Calculated properties

Crystal  System  Functional  Remark  Segregation energy from the ninth atomic layer to the top atomic layer (a covered site) (negative if favourable) [eV]  Segregation energy from the ninth atomic layer to the top atomic layer (a threefold site next to one anion) (negative if favourable) [eV]  Segregation energy from the ninth atomic layer to the third atomic layer (negative if favourable) [eV]  Segregation energy from the ninth atomic layer to the fifth atomic layer (negative if favourable) [eV]  Segregation energy from the ninth atomic layer to the seventh atomic layer (negative if favourable) [eV]
H-covered 2×2 GaP(001) surface  neutral C atom on P's site, one H per dimer, 1.18 nm² cell  rev-vdW-DF2//r²SCAN+rVV10  r2SCAN+rVV10 missed its lab check  -0.36  0.24  -0.31  -0.04  -0.08